Calculated properties

Crystal & Symmetry & System & Method & Volume [Å^3/atom] \\
\hline
In₅CuNi₂ & Imm2 & at a pressure of 4 GPa & DFT-PBEsol & 18.3 \\
Be3Hg3SeTe5 & P3m1 & +2% uniaxial strain along [0001] & DFT (r2SCAN) & 28.0 \\